crystal; space group; theory; remark; bulk elastic modulus [GPa]
Hf2WIrO8; Cmm2, No. 35; MACE-MPA-0 (machine-learned potential); -; 215
NaMn3O6; C2/m, No. 12; MACE-MPA-0 (machine-learned potential); -; 75
BaPt4In6; I-42m, No. 121; PBEsol; -; 102
CePd2Al8; C2/m, No. 12; PET-OMat-S (machine-learned potential); -; 92
Li2PbMnCl6; R-3; PET-OMat-S (machine-learned potential); -; 27
Co4Pt; I4/m; PET-OMat-S (machine-learned potential); -; 149
SrSe3; P-421m; PBEsol; -; 41
Ta3VN4; P-6m2, No. 187; SG4; -; 357
ordered ZnTe0.75Se0.25; R-3m, No. 166; PET-MAD-S 1.6+D3(BJ) (machine-learned potential); -; 28
TiNbO4; I41md, No. 109; SevenNet-l3i5 (machine-learned potential); -; 205
Hf3Co2Zn3; P-62m; MACE-MPA-0 (machine-learned potential); -; 122
Ca2ZnNSb; P21/m; r2SCAN; -; 56
Ag5Al4; I4/mmm, No. 139; PET-OMat-S (machine-learned potential); -; 90
Ba2As5P; Cm; r2SCAN; -; 40
WMn2Ga; P4/mmm, No. 123; r2SCAN; doubtful; 137
LaIrAl3; I4mm, No. 107; MACE-MPA-0 (machine-learned potential); -; 83